First-principles data

formula & symmetry & case & functional & remark & result \\
\hline
AlTi$_{2}$C MAX phase & - & - & r2SCAN & - & electronic DOS in a window of about ±0.2 eV centered on the Fermi energy 0.321 states/eV per atom \\
NiPtRu$_{2}$ & Cmmm, #65 & biaxial ε$_{∥}$ = +2.4%, (100) plane & LAK & - & electronic DOS in a window of about ±0.2 eV centered on the Fermi energy 1.520 states/eV per atom; ⟨v$_{F}$⟩ 3.457 10⁵ m/s; total energy per atom referenced to zero strain 17.44 meV/atom; mean biaxial stress (tension positive) 8.342 GPa \\
Al$_{3}$AgY$_{4}$ & Pmmm, #47 & - & rev-vdW-DF2 & - & electronic DOS in a window of about ±0.2 eV centered on the Fermi energy 0.661 states/eV per atom \\
InCu$_{2}$Ba$_{2}$ & Immm, #71 & - & LDA & - & electronic DOS in a window of about ±0.2 eV centered on the Fermi energy 0.685 states/eV per atom \\
GeHf$_{3}$C$_{3}$Sn & Amm2, #38 & - & PBEsol & - & electronic DOS in a window of about ±0.2 eV centered on the Fermi energy 0.348 states/eV per atom \\
SnHgCu$_{2}$Se$_{3}$Te & Cm, #8 & biaxial ε$_{∥}$ = -0.5%, (010) plane & LDA & - & electronic DOS in a window of about ±0.2 eV centered on the Fermi energy 0.081 states/eV per atom; total energy per atom referenced to zero strain 0.308 meV/atom; mean biaxial stress (tension positive) -0.432 GPa \\
La2CoRh2Ni & C2/m & - & PBEsol & - & electronic DOS in a window of about ±0.2 eV centered on the Fermi energy 0.777 states/eV per atom \\
In$_{2}$AlSe$_{2}$O$_{2}$ & C2/m, #12 & - & PBEsol & - & electronic DOS in a window of about ±0.2 eV centered on the Fermi energy 0.272 states/eV per atom \\
SnNi$_{3}$N & Pm$\bar{3}$m, #221 & biaxial ε$_{∥}$ = +3%, (111) plane & optB88-vdW & - & electronic DOS in a window of about ±0.2 eV centered on the Fermi energy 0.851 states/eV per atom; total energy per atom referenced to zero strain 11.07 meV/atom; mean biaxial stress (tension positive) 4.418 GPa \\
InPt$_{2}$Hf & P4/mmm, #123 & - & LDA+SOC & - & electronic DOS in a window of about ±0.2 eV centered on the Fermi energy 0.489 states/eV per atom; ⟨v$_{F}$⟩ 4.954 10⁵ m/s \\
CaAg2In & Fm-3m & at 4.5 GPa & LDA & - & electronic DOS in a window of about ±0.2 eV centered on the Fermi energy 0.430 states/eV per atom; ⟨v$_{F}$⟩ 8.117 10⁵ m/s \\
AlNb & P2$_{1}$/m, #11 & - & HSE06 & - & electronic DOS in a window of about ±0.2 eV centered on the Fermi energy 0.368 states/eV per atom; ⟨v$_{F}$⟩ 5.749 10⁵ m/s \\
SnInMn$_{2}$ & P4/mmm, #123 & - & PBEsol+SOC & not the ground state & electronic DOS in a window of about ±0.2 eV centered on the Fermi energy 0.706 states/eV per atom; highest spin moment of any atom 2.953 μB; maximum absolute site-resolved orbital moment m$_{orb}$ 0.032 μB \\
AlZnAgTi & F$\bar{4}$3m, #216 & - & HSE03+SOC & - & electronic DOS in a window of about ±0.2 eV centered on the Fermi energy 0.456 states/eV per atom; ⟨v$_{F}$⟩ 3.852 10⁵ m/s \\
Pt$_{2}$Ti$_{3}$Si & P4/mmm, #123 & - & LDA & - & electronic DOS in a window of about ±0.2 eV centered on the Fermi energy 0.870 states/eV per atom \\
IrRuMoO$_{6}$ & P3m1, #156 & - & LDA & - & electronic DOS in a window of about ±0.2 eV centered on the Fermi energy 0.323 states/eV per atom; DOS spin polarization near E$_{F}$ -15.79 %; highest spin moment of any atom 1.488 μB \\
PtTa$_{2}$W & P4/mmm, #123 & - & AM05 & - & electronic DOS in a window of about ±0.2 eV centered on the Fermi energy 0.788 states/eV per atom; ⟨v$_{F}$⟩ 3.947 10⁵ m/s \\
SnTi$_{2}$ & I4/mmm, #139 & [001], [100] shear strain component = +2.4% & rev-vdW-DF2 & - & electronic DOS in a window of about ±0.2 eV centered on the Fermi energy 1.177 states/eV per atom; ⟨v$_{F}$⟩ 1.940 10⁵ m/s; total energy per atom referenced to zero strain 2.871 meV/atom; tangential stress 2.010 GPa \\
Al2At3 & I41/amd & on the lattice of Tl2At3 & HSE03 & doubtful: the k-mesh, or the interpolation on it, may be too coarse & electronic DOS in a window of about ±0.2 eV centered on the Fermi energy 0.085 states/eV per atom \\
Ni2GaSi & P63/mmc & - & LDA & - & electronic DOS in a window of about ±0.2 eV centered on the Fermi energy 0.325 states/eV per atom \\
PtIr$_{3}$Mo$_{2}$W$_{2}$ & Cmm2, #35 & - & PBEsol & - & electronic DOS in a window of about ±0.2 eV centered on the Fermi energy 0.527 states/eV per atom; arithmetic mean of the Voigt and Reuss shear moduli 199.3 GPa; Hill Young's modulus E$_{H}$ 500.9 GPa; Poisson's ratio (Hill) 0.257; polycrystalline longitudinal sound velocity 5.690 km s⁻¹; isotropic aggregate V$_{S}$ 3.254 km s⁻¹ \\
Ba2CuZnSn2 & P-6m2 & - & PBEsol & - & electronic DOS in a window of about ±0.2 eV centered on the Fermi energy 0.587 states/eV per atom; arithmetic mean of the Voigt and Reuss shear moduli 21.61 GPa; Hill Young's modulus E$_{H}$ 55.35 GPa; elastic modulus C$_{11}$ 78.91 GPa; elastic modulus C$_{12}$ 41.74 GPa; elastic modulus C$_{13}$ 22.53 GPa \\
IrCu & I41/amd & - & MS-B86bl & - & electronic DOS in a window of about ±0.2 eV centered on the Fermi energy 0.897 states/eV per atom; ⟨v$_{F}$⟩ 3.111 10⁵ m/s \\
hcp Mg & - & - & HSE06 & - & electronic DOS in a window of about ±0.2 eV centered on the Fermi energy 0.386 states/eV per atom; ⟨v$_{F}$⟩ 10.06 10⁵ m/s \\